{"compound": "a free-standing (110) film of 6 cation layers cut from rutile (P42/mnm) GeO2", "system": "2×1 cell, bare, doped with 2 Al for Ge and 1 O vacancy per 36 Å² cell, dopants in the outermost cation layer", "method": "r2SCAN+rVV10", "remark": "this method missed its lab check", "Al segregation energy with respect to the middle of the slab (negative values favor segregation) [eV per Al]": -0.549}
{"compound": "clean Al(111) single-crystal surface", "system": "ordered monolayer of the thiol C12H10S (R-SH → RS* + ½ H2, R = biphenyl-4-yl), 4.84 molecules/nm², 2 per cell", "method": "BEEF-vdW on rev-vdW-DF2 geometries", "remark": "this kind of calculation missed its lab check; such changes were mostly too negative; a thicker slab binds a little more weakly", "coating-induced work function change [eV]": -0.65}
{"compound": "bare p(2×2) buckled-dimer (100) surface of germanium modified by adding 3.1 fluorine atoms per square nanometer", "system": "recoil ejection of F from the surface, fluorine at the very top of the slab, attached through 1 F–Ge bond, recoiling perpendicularly outward, 0 K, 1.28 nm² cell", "method": "RPBE on r2SCAN geometries", "remark": "the same calculation in r2SCAN missed its lab check on differences between elements' cohesive energies", "frozen-geometry removal energy E_rem of neutral F [eV]": 4.55}
{"compound": "bare amorphous InGaZnO4", "system": "surface In atom (bonded to 3 O, and to N of the adsorbate; 1.0 Å below the adsorbate-free surface's top heavy atom) beside the adsorbed product of the step Hf(NMe2)3* → Hf(NMe2)2* + NMe2* (earlier: Hf(NMe2)4 dissociates at its bond to NMe2), coverage 0.86 per nm²", "method": "r2SCAN on r2SCAN+rVV10 geometries", "remark": "one small patch, and a learned potential made the glass; the product may have lower forms", "atoms-in-molecules (AIM) charge on In in the ground state [e]": 1.83, "Bader atomic charge q(In) in the core-hole final state, hole charge counted [e]": 2.25}
{"compound": "isolated Ti adatom on Ir(111) at an A step (square microfacet)", "method": "GGA-PBEsol", "remark": "the same calculation in r2SCAN+rVV10 missed its lab check on barriers", "upper-terrace surface diffusion activation energy, hop mechanism [eV]": 0.422, "hopping activation energy along the base of the step [eV]": 0.726, "step-edge exchange barrier for downward transport, referenced to the adatom at the upper edge [eV]": 0.913, "additional step-edge barrier for exchange descent, taken as descent saddle energy minus terrace saddle energy [eV]": 0.614}
{"compound": "SiC", "space_group": "P63mc", "system": "O on C's site at the C core of the basal 90° Shockley partial, 4H polytype, Burgers vector 1/3⟨1-100⟩, line along ⟨11-20⟩, glide plane (0001), core structure: glide set, with the single-period reconstruction, one defect per 12.3 Å of line", "method": "r²SCAN", "remark": "this method missed its lab check in Si; the clean core has a lower form, which was corrected for", "binding energy to the dislocation (positive = attractive) at a Fermi level 0.51 eV above the VBM [eV]": 1.79, "binding energy to the dislocation (positive = attractive) at a Fermi level 2.07 eV above the VBM [eV]": 4.45}
{"compound": "amorphous In-Ga oxide (In:Ga = 1:5)", "system": "O atom (neighbours Ga at 1.85 Å (which has 4 O), Ga at 1.91 Å (4 O), Ga at 1.96 Å (4 O); 2.23 Å from the defect) at an O vacancy (charge +2; the missing O was bonded to 3 Ga; nearest metals Ga at 1.8 Å, Ga at 2.3 Å, Ga at 2.4 Å, Ga at 2.5 Å and In at 3.5 Å)", "method": "LAK ΔSCF on r2SCAN geometries", "remark": "not checked against measurements; a learned potential made the glass; without the cell's charged background, about 0.2 eV higher per unit of positive charge", "O 1s BE shift vs. mean O BE of the defect-free film [eV]": 1.17}
{"compound": "alpha-Al2O3", "space_group": "R-3c", "system": "oxygen-lanthanum pair (O(i)–La(Al)), charge 0, C1 symmetry, local vibrational mode: the highest of 2, mainly a stretch of O-O", "method": "r²SCAN", "remark": "its lab check passed, but had no case like this", "ν_harm [cm-1]": 1077, "harmonic LVM frequency with the defect's ¹⁶O replaced by ¹⁸O [cm-1]": 1046, "harmonic wavenumber after ¹⁶O → ¹⁸O isotope substitution at an O site 1.43 Å from the defect O atom [cm-1]": 1051}
{"compound": "amorphous InGaO_x (In/Ga = 1/2)", "system": "O atom (bonded to 3 Ga; 3.43 Å from the defect) at interstitial H (charge +1; as a hydroxyl; nearest metals Ga at 2.6 Å, Ga at 2.6 Å, Ga at 2.7 Å, Ga at 3.1 Å and In at 3.3 Å)", "method": "r²SCAN", "remark": "not checked against measurements; a learned potential made the glass; includes a lasting rearrangement of the glass; without the cell's charged background, about 0.2 eV higher per unit of positive charge; with the core hole its sign may differ", "initial-state O 1s core-level binding energy shift relative to the O average in the defect-free film [eV]": 0.46, "change in the atom's initial-state O 1s binding energy on introducing the defect [eV]": 0.51}
{"compound": "amorphous Ga-Zn oxide (Ga:Zn = 1:2)", "system": "Zn atom (with a share of the trapped electrons; neighbours O at 1.95, 2.00 and 2.07 Å; nearest metal Ga at 2.41 Å; 4.01 Å from the defect) at interstitial H (charge -1; as a hydroxyl; nearest metals Zn at 2.2 Å, Zn at 2.4 Å, Zn at 2.4 Å, Zn at 2.5 Å and Zn at 2.6 Å)", "method": "r²SCAN", "remark": "not checked against measurements; a learned potential made the glass; metals trap two of the electrons, and in HSE06 such forms are almost never as stable as charge +1; includes a lasting rearrangement of the glass; without the cell's charged background, about 0.2 eV higher per unit of positive charge; with the core hole its sign may differ", "initial-state Zn 1s core-level binding energy shift relative to the Zn average in the defect-free film [eV]": 0.27, "change in the atom's initial-state Zn 1s binding energy on introducing the defect [eV]": 0.51}
{"compound": "reaction Cu(hfac)2(g) + 2 Zn(C2H5)2(g) → Cu(s) + 2 Zn(C2H5)(hfac)(g) + C2H4(g) + C2H6(g)", "system": "hfac: hexafluoroacetylacetonate", "method": "ωB97M-V with measured sublimation enthalpies", "remark": "this method missed its lab check", "ΔH(298 K) of reaction [eV]": -2.47}
{"compound": "Zn2SnO4 (P4122) with Al at 1.5×10²¹ cm⁻³ on 6.25% of Zn sites", "system": "charge-neutral periodic doping, site bonded to 6 oxygen atoms, cell fixed to the undoped r2SCAN lattice, dopant site symmetry 2, no spin-orbit interaction", "method": "r²SCAN", "remark": "the same calculation in HSE06 missed its lab check", "conductivity effective mass along c (pristine host, rigid-band model, same electron density) [m0]": 0.465, "optical effective mass normal to c of the undoped host at the same electron density in the rigid-band approximation [m0]": 0.474}
{"compound": "amorphous InGaO_x (In/Ga = 2/1)", "system": "O atom (bonded to 3 In and 1 Ga; 3.99 Å from the defect) (the higher in coupling of 2 such) at interstitial H (charge -1; as H on metal; nearest metals Ga at 1.6 Å, In at 2.5 Å, In at 2.8 Å, In at 3.0 Å and Ga at 3.2 Å)", "method": "LAK on r2SCAN geometries", "remark": "such values missed their lab check; a learned potential made the glass; usually not the lowest form at this charge", "nuclear quadrupole coupling constant C_Q of ¹⁷O [MHz]": 3.18}
{"compound": "Mg", "space_group": "P63/mmc", "system": "(11-20) surface, 15.9 Å slab, with a stepped cut in a cell of 5.14 × 10.99 Å", "method": "r²SCAN", "electron work function [eV]": 3.59, "observed": "Mg (phase not stated): work function = 3.66 eV (polycrystal or average over low-index faces)"}
{"compound": "cubic ZnS", "system": "interstitial platinum atom", "method": "r2SCAN with HSE06 band edges", "remark": "a lower state may be missing; a further charge may be stable", "upper limit of the stable charge-state range [e]": 2, "lowest stable charge state q [e]": 0.00}
{"compound": "β-Si3N4(0001) terminated with 6.0 NH2 and 6.0 NH groups per nm²", "system": "reaction N-H* + TiBr4 → N-TiBr3* + HBr (first ligand exchange), 1.50 nm² supercell", "method": "RPBE//r2SCAN+rVV10", "remark": "r2SCAN+rVV10 missed its lab check on barriers; a lower path may exist", "activation barrier, largest rise from a minimum to a saddle [eV]": 0.79, "ETS relative to the separated reactants [eV]": 1.28, "backward barrier from an intermediate [eV]": 0.19, "largest energy rise from any state to any later state along the reaction coordinate, including product desorption [eV]": 1.28}
{"compound": "Al2Sc", "space_group": "Fd-3m", "system": "free-standing 1.07 nm thick (100) film, 11 atomic layers, both faces Al-terminated, 300 K, current along the less conductive in-plane <110> axis, by projection on atomic spheres", "method": "r²SCAN", "fraction of the ballistic conductance carried by layer 7 from the top (Al) [%]": 2.4, "fraction of the ballistic conductance carried by layer 8 from the top (Sc) [%]": 13.3, "fraction of the ballistic conductance carried by layer 9 from the top (Al) [%]": 2.2, "fraction of the ballistic conductance carried by layer 10 from the top (Sc) [%]": 12.5, "fraction of the ballistic conductance carried by layer 11 from the top (Al) [%]": 3.7}
{"compound": "Q³ α-cristobalite SiO2(101) surface (4.9 SiOH nm⁻²)", "system": "loss peak (mostly the O-H stretch of weakly hydrogen-bonded OH bonded to Si; the lower in wavenumber of 2 such) in the infrared difference spectrum (after less before, reacting groups only, field normal to the surface, 20 cm-1 line width) of the step O-H* + Hf(OEt)4 → O-Hf(OEt)3* + EtOH, cell area 1.6 nm²", "method": "r2SCAN+rVV10", "remark": "not checked against measurements; the product may have lower forms", "decrease in IR intensity per cell (single-line equivalent, matched by peak height) [km/mol]": 16}
{"compound": "Cu2O(111), initially unterminated, after 2.4 O/nm² were exchanged for 2 Cl each", "system": "1.24 nm² surface cell", "method": "RPBE//r2SCAN+rVV10", "remark": "a rebuilt layer, which a real surface needn't reach", "change in the vacuum level from the unmodified surface, with potentials aligned deep in the slab [eV]": 0.81}
{"compound": "amorphous InZnO_x (In/Zn = 1/3)", "system": "Zn atom (bonded to 3 O; 3.89 Å from the defect) at interstitial H (charge +1; as a hydroxyl; nearest metals Zn at 2.3 Å, Zn at 2.5 Å, In at 2.6 Å, In at 2.9 Å and Zn at 2.9 Å)", "method": "r²SCAN", "remark": "such values missed their lab check; a learned potential made the glass; includes a lasting rearrangement of the glass", "electric quadrupole interaction constant C_Q(⁶⁷Zn) [MHz]": 54.7, "EFG asymmetry parameter η": 0.13}
{"compound": "(111)-oriented SrF2 surface", "system": "reaction Sr* + 2 F* + SiI4(g) → Sr vacancy + SrFI(g) + SiFI3(g) at a top Sr atom (originally bonded to 7 F), 1.29 nm² surface cell", "method": "r2SCAN+rVV10", "remark": "this method missed its lab check on which materials etch", "overall reaction energy per atom removed [eV]": 5.75}
{"compound": "cleavage of the Sc–O bond by aqueous HF2⁻ in the Sc(OH)2(H2O)-OSc(OH)2(H2O) cluster model of Sc2O3", "system": "plus 3 explicit H2O, etchant conc. 1 M, route beginning with attachment of the incoming group to the metal", "method": "ωB97M-V/C-PCM//B3LYP-D4", "remark": "this method missed its lab check; includes the metal's uptake of water; the metal may hold too few waters; forms with a further bridge, which can be much lower, were left out", "G(product complex) − G(separated reactants) at 25 °C [kJ mol⁻¹]": -152.9}
{"compound": "substitutional Si at the Hf site in an amorphous HfO2 stack between TiN(001) electrodes", "system": "in a-HfO2, 3.1 Å from the outermost electrode plane of interface 1, 1N+5O coordination, 8.6×10¹³ cm⁻²", "method": "r²SCAN", "remark": "one site in one model; the defect moves or rebonds away from this site; includes a wider rearrangement of the stack; not checked against measurements", "defect formation energy at the Fermi level of the electrode, relative to Si and hcp Hf [eV]": 2.99}
{"compound": "a Ge dangling bond (backed by two Si and one Ge) near the interface of SiO2 on relaxed Si0.5Ge0.5(001)", "system": "0.9 Å into the Si0.5Ge0.5 from interface 1, total charge 0, reaction: Ge• + HF → Ge-F + H", "method": "RPBE", "remark": "one path at one site in one model; not checked against measurements", "asymptotic reaction energy (separated reactants to separated products) [eV]": 1.30}
{"compound": "reactant complex of the gas-phase abstraction Ru(cod)(CO)3 + CH3 → Ru(cyclo[CH2CH2CHCHCH2CHCHCH])(CO)3 + CH4", "system": "doublet; cod: 1,5-cyclooctadiene", "method": "ωB97X-D3(BJ)", "C–H separation for the bond that undergoes scission in the reaction [Å]": 1.10, "MBO of the C–H bond that breaks in the reaction": 0.94, "distance between the C and H atoms that become bonded in the reaction [Å]": 3.05, "Mayer bond order for the carbon–hydrogen bond established in the course of the reaction": 0.00}
{"compound": "clean Ta(110) single-crystal surface", "system": "ordered monolayer of the phosphonic acid C6H2F5O3P (R-PO(OH)2 → RPO3H* + ½ H2, R = pentafluorophenyl), 4.35 molecules/nm², 2 per cell", "method": "r2SCAN+rVV10 on rev-vdW-DF2 geometries", "remark": "this kind of calculation missed its lab check; such changes were mostly too negative", "coating-induced work function change [eV]": -1.45}
{"compound": "amorphous InZnO_x (In/Zn = 2/1)", "system": "O atom (bonded to 2 In and 2 Zn; 2.78 Å from the defect) at an O vacancy with one H 3.3 Å away (charge -1; as H on metal; the missing O was bonded to 3 In and 1 Zn; the metals nearest to the vacant site are In at 1.8 Å, In at 1.9 Å, In at 2.0 Å, In at 3.4 Å and In at 3.5 Å)", "method": "r²SCAN", "remark": "such values missed their lab check; a learned potential made the glass; metals trap two of the electrons, and in HSE06 such forms are almost never as stable as charge +1", "nuclear quadrupole coupling constant C_Q of ¹⁷O [MHz]": -2.37, "EFG asymmetry parameter η": 0.58}
{"compound": "Ni(EtCp)2 adsorbed on Ni/Si-terminated NiSi(111) precovered with 5.2 Cl per nm²", "system": "1.54 nm² cell", "method": "rev-vdW-DF2", "remark": "this method missed its lab check on clean surfaces; the layer rearranges into a higher form than its reference, and a lower one may exist; the search may have missed a lower arrangement of the layer", "adsorption energy ΔE_ads (exothermic negative) [eV]": -1.42, "ΔΔE_ads vs. clean surface (positive = weaker binding) [eV]": 0.73}
{"compound": "amorphous InZnO_x (In/Zn = 1/5)", "system": "O atom (bonded to 1 In and 3 Zn at 2.01 to 2.13 Å), defect-free, melt-quenched sample 4", "method": "LAK on r2SCAN geometries", "remark": "such values missed their lab check; a learned potential made the glass", "nuclear quadrupole coupling constant C_Q of ¹⁷O [MHz]": -3.32}
{"compound": "reaction N2* → 2 N* on Si-terminated tetragonal WSi2(112) precovered with 14.5 Si per nm²", "system": "surface cell area 1.24 nm²", "method": "r2SCAN+rVV10//rev-vdW-DF2", "remark": "the same calculation in rev-vdW-DF2 missed its lab check on clean surfaces' barriers; the surface itself rearranges; the layer rearranges into a lower form than its reference; an adsorbed state may be short-lived; the barrier may be far too high, as the path may not begin at the reactant's lowest pose; the search may have missed a lower arrangement of the layer", "Ea from the adsorbed reactant [eV]": 0.80}
{"compound": "Si0.5Ge0.5(100) with the buckled-dimer p(2×2) reconstruction, originally bare, with an adsorbed HF density of 4.9 nm⁻²", "system": "removal of one surface atom as GeF4(g), 1.23 nm² surface cell", "method": "r2SCAN+rVV10", "remark": "not checked against measurements; a rebuilt layer, which a real surface needn't reach; an upper bound; one random arrangement of the alloy", "removal energy at the easiest site found, with any ligands taken from the surface [eV]": 6.95}
{"compound": "metathesis reaction SiHCl2CH2CH3 + Zn(C2H5)2 → SiCl2(CH2CH3)2 + ZnH(C2H5) in the gas phase", "method": "transition-state theory with Eckart tunneling on r2SCAN-D4//ωB97X-D3(BJ)", "remark": "not checked against measurements", "log10 rate constant (cm3 molecule-1 s-1, 100 °C, high-P limit)": -30.7, "log10 rate constant (cm3 molecule-1 s-1, 200 °C, high-P limit)": -27.7, "log10 rate constant (cm3 molecule-1 s-1, 300 °C, high-P limit)": -25.7, "log10 rate constant (cm3 molecule-1 s-1, 400 °C, high-P limit)": -24.3}